Calculated properties

Task: estimate the HISS result for an O vacancy with 2 H added, near the interface between amorphous SiO$_2$ and the amorphous InGaZnO$_4$ beneath it (model 2) (5.7 Å deep in a-SiO$_2$, measured from interface 2) (remark: one site in one model; a metastable level in HSE06; the passivant doesn't stay bonded at the defect; includes a wider rearrangement of the stack; an unsure charge correction; the same calculation in HSE06 missed its lab check).
Answer: Fermi level above the amorphous InGaZnO$_4$ VBM at which charge states +4 and +2 have equal formation energy 3.43 eV